Compound; Symmetry; Method; Incompressibility [GPa]
orthorhombic lanthanum aluminum bromide La4Al5Br2; Cmmm; DFT (r2SCAN); 50
monoclinic niobium nickel phosphide Nb2NiP; P2_1/m; DFT (r2SCAN); 226
YMg2Rh4Sn; R-3m; DFT (r2SCAN); 139
BaZnCrF7; P21/c; r²SCAN+U; 67
YNi2Si3; I4/mmm; DFT (r2SCAN); 141
tetragonal strontium palladium phosphide SrPd4P2; P4_2/mnm; DFT (r2SCAN); 123
ZrMo; Imma; DFT (r2SCAN); 146
orthorhombic Y-Rh-Pt-In compound Y2RhPtIn4; Amm2; DFT (r2SCAN); 98